DFT results

GAM gives Ag4Al [Immm, #71] (at p = 15 GPa) an average volume per atom of 15.8 Å³/atom.
optB88-vdW predicts that MoP4 [C2/c, #15] has an average volume per atom of 16.8 Å³/atom.
PBEsol predicts that AlCu3 [Pmmm, #47] has an average volume per atom of 12.1 Å³/atom.
PBEsol gives CuZn2AlSe4 [I-42m, #121] an average volume per atom of 21.8 Å³/atom.